DFT results

[r²SCAN] Sc4AgAu5 [#123]: mean atomic volume = 18.9 Å^3/atom
[r2SCAN+U] SrCoAs2O7 [#14]: per-atom electron population of the occupied Co(3d) states = 7.2, band center ε_3d − E_VBM of occupied Co states = -2.40 eV, per-atom electron population of the occupied As(4s) states = 0.5, band center ε_4s − E_VBM of occupied As states = -9.15 eV, per-atom electron population of the occupied As(4p) states = 1.2, band center ε_4p − E_VBM of occupied As states = -5.34 eV
[r2SCAN+rVV10] BaCa2SbP [P4mm]: hull distance = 89 meV/atom, cohesive energy = 3.83 eV atom⁻¹, volumetric mass density = 3.26 g/cm³, E_form (SOC) = -1.230 eV atom⁻¹
[r²SCAN] DyAgPb [P63mc]: absorption cross section per unit volume of a small sphere in water from 400 to 700 nm = 12 μm²/μm³, absorption cross section per unit volume of a small sphere in water from 700 to 1350 nm = 2.8 μm²/μm³